[harmonic transition-state theory on r2SCAN+rVV10//rev-vdW-DF2] H2O(ads) → OH(ads) + H(ads) on Ru(10-15) at an O precoverage of 8.9 nm⁻², cell cross-section 1.35 nm^2 (remark: the same calculation in rev-vdW-DF2 missed its lab check on clean surfaces' barriers; the layer rearranges into a higher form than its reference, and a lower one may exist; the search may have missed a lower arrangement of the layer): lg(k_fwd/s⁻¹) at 200 °C = -0.4, lg(k_fwd/s⁻¹) at 300 °C = 2.0, lg(k_fwd/s⁻¹) at 400 °C = 3.8, lg(k_rev/s⁻¹) at 300 °C, site-normalised, unit coverages = 4.5, log10 of the probability of reaction per impinging gas molecule at 300 °C, provided the layer does not block it = -5.5